Computed values

hybrid DFT (HSE06) gives a neutral vacant Si site in Ge$_{3}$Si [#122] (64-atom cell, Ge-rich) (remark: doubtful: it includes the strain energy of another functional's geometry) an E$_{f}$ of 3.17 eV. BLYP+D3 gives a neutral N-on-P antisite defect in Al$_{5}$NP$_{4}$ [#82] (30-atom cell, from the pure elements) (remark: doubtful: it includes the strain energy of another functional's geometry) an E$_{f}$ of -0.90 eV.